{"compound": "Sr-Co-In compound Sr2CoIn3", "space_group": "P63/mmc, No. 194", "method": "DFT (PBE)", "atomic volume [A^3/atom]": 26.2}
{"compound": "cubic perovskite YAlO3", "method": "HSE06 hybrid DFT", "calculated bandgap [eV]": 4.35}
{"compound": "HfO2", "space_group": "P42/nmc", "system": "+1.5% biaxial strain in the (001) plane", "method": "DFT-LDA", "strain-induced change in total energy [meV atom⁻¹]": 9.019, "average in-plane stress (tensile positive) [GPa]": 9.340}
{"compound": "Na2O", "space_group": "Fm-3m", "system": "+0.8% biaxial strain in the (110) plane", "method": "DFT (PBEsol)", "static relative permittivity": 7.5, "observed": "unstrained Na2O (Fm-3m): static permittivity = 15 (at 450 MHz)"}
{"compound": "manganese oxide MnO", "space_group": "I-4m2, No. 119", "system": "same cell size and shape as CoO", "method": "DFT (PBEsol)", "remark": "doubtful", "D(E) averaged from about 0.4 eV below to about 0.4 eV above EF [states/eV per atom]": 0.092}
{"compound": "ordered Ge1.5Si1.5N4", "space_group": "P-6, No. 174", "system": "+2% biaxial strain parallel to (0001)", "method": "r2SCAN meta-GGA", "strain-induced change in total energy [meV atom⁻¹]": 13.97, "average in-plane stress (tensile positive) [GPa]": 9.667}
{"compound": "HfNb3S4O4", "space_group": "Cmmm, No. 65", "method": "DFT (PBE)", "atomic volume [A^3/atom]": 15.9}
{"compound": "W2Mo2Se3Te5", "space_group": "Pm, No. 6", "system": "+1.5% axial strain in the [010] direction", "method": "PBE+D3(BJ)", "lattice parameter a [Å]": 6.118, "b lattice parameter [Å]": 3.447, "cell parameter along the c axis [Å]": 12.95, "ρ [g/cm3]": 8.731, "avg. NN distance rNN [Å]": 2.658, "minimum first-shell distance around Se [Å]": 2.534}
{"compound": "Ge3N4", "space_group": "I-43d, No. 220", "method": "HSE06@PBE", "calculated bandgap [eV]": 3.35}
{"compound": "K2Sn2CS", "space_group": "P3m1, No. 156", "method": "DFT (PBE)", "atomic volume [A^3/atom]": 25.7}
{"compound": "SnGeSb4Te8", "system": "two-dimensional (2D) nanosheet, uniaxially strained in-plane by +0.8%, normal to a shortest lattice vector", "method": "PBE+D3(BJ)", "remark": "doubtful", "CBM depth below vacuum [eV]": 4.70}
{"compound": "InSbNP", "space_group": "P3m1, No. 156", "system": "biaxially strained by +2% in the (0001) plane, cell otherwise fixed", "method": "PBE+D3(BJ)", "avg. NN distance rNN [Å]": 2.365, "minimum first-shell distance around P [Å]": 2.582, "distance from phosphorus to the furthest atom in its first coordination sphere [Å]": 2.582}